First-principles data

| crystal | symmetry | system | theory | result |
|---|---|---|---|---|
| V4InAlC2 | P-6m2 | (11-20) surface, 5.9 Å slab | r2SCAN+D3(BJ)-ATM | E_vac − E_F 4.0 eV |
| rhombohedral potassium niobate | - | - | DFT-LDA | calculated max. energy gap near E_F 2.139 eV; calculated energy gap between occupied and unoccupied states 2.139 eV |
| Cs2PbZn2S4 | C2/m | substitutional Sb impurity at the S site (3-fold site), on 1 of 12 sublattice sites | DFT (PBEsol) | ΔE_sub 2.5 eV |
| Nb3B4 | C2/m | substitutional Cd impurity at the Nb site (7-fold site), on 1 of 15 sublattice sites | r2SCAN meta-GGA | unit cell dimension a 4.570 Å; unit-cell edge length b 14.16 Å; lattice parameter c 3.131 Å; average distance from the dopant site to its 7 nearest neighbors 2.511 Å; ΔV_atom/V_atom 0.747 % |